Calculated properties

Formula  Symmetry  System  Functional  Remark  me* [m_0]
Al2LuYO6  P-3m1  uniaxially strained by +3.6% along [0001]  r²SCAN  -  0.39
MgZnGaAl3O8  R3m  +1.6% biaxial strain in the (0001) plane  GGA-PBEsol  -  0.32
GaInSc2Se6  R3  +2% isotropic strain within the (0001) plane  GGA-PBE  doubtful: the gap is so narrow that the bands may be inverted  0.43
ZnPbO2  P4mm  uniaxial strain ∥ [110]: +2.4%, transverse dimensions constant  mBJ  doubtful  0.37
HgZnS2  P3m1  +2% biaxial strain in the (11-20) plane, other dimensions held  GGA-PBE  -  0.06
Ba2LiNaAs2  P-62m  -1.5% isotropic strain within the (10-10) plane  GGA-PBE  -  0.20
SnTiBa2O6  P4/mmm  uniaxially strained by +2.4% along [001]  PW91  -  0.28
Sc2GaAlO6  R3  -  r²SCAN  doubtful  0.74
Ti2SnCaO6  P4/mmm  -  LDA (VWN)  doubtful  0.59
AlSc5N6  C2/m  uniaxial strain ∥ [100]: +1%, transverse dimensions constant  GGA-PBE  doubtful: the gap is so narrow that the bands may be inverted  0.26
NbYO4  I-4m2  -  GGA-PBE  doubtful  0.46
Zr2PbSnO6  P4/mmm  -  GGA-PBE  doubtful  0.27
Al3ScO6  Pm  keeping the GaAl3O6 lattice  GGA-PBE  -  0.57
GeBiSbTe4  -  2D slab  r²SCAN  -  0.12
TiZrO4  Cm  uniaxially strained by -1.6% along [010]  DFT-LDA  doubtful  2.40
Mg2CdZnO4  P3m1  -  RPBE  -  0.26
defect chalcopyrite CdGa2Te4  I-4  -  PBE+D3(BJ)  doubtful  0.31
LiGeH3O3  Pna21  -  r²SCAN+D3(BJ)  -  1.00
Al3P2As  Imm2  -  GGA-PBEsol  doubtful  0.31
B4NP3  Pmm2  -  GGA-PBEsol  -  0.36
Sn2GeSiO8  R3m  -  GGA-PBE  -  0.36
TaYO4  P-4m2  under 4.5 GPa  GGA-PBE  doubtful  0.66
Al2GeSiO7  Cm  -  GGA-PBE  -  0.45
Li6F5Br  P2/m  at 2 GPa  rev-vdW-DF2  -  0.75
GeSiN2O  Cc  +1% uniaxial strain along [010]  GGA-PBEsol  -  0.42
AlIn3P2As2  Cm  -1% isotropic strain within the (001) plane  vdW-DF-C09  -  0.06
Mo2W2S5Se3  Cm  -  DFT-LDA  doubtful  0.54
ScZnInO4  R3m  +4.5% shear strain between [0001] and [1-100]  GGA-PBE  -  0.26
AlLuLa2O6  C2/m  uniaxial strain ∥ [001]: +1.6%, transverse dimensions constant  TPSS  -  1.05
AlGaIn2S5O  Cm  uniaxial strain ∥ [010]: -3.6%, transverse dimensions constant  mBJ  -  0.26
NaNbO3  R3c  +0.75% uniaxial strain along [0001]  GGA-PBE  -  1.09
RbLuO2  R-3m  -  GGA-PBE  -  0.36